compound & space group & case & method & electron affinity [eV] \\
\hline
AlAuSe2 & Pmn21 & 2D slab, 2-layer & PBE+D3 & 4.29 \\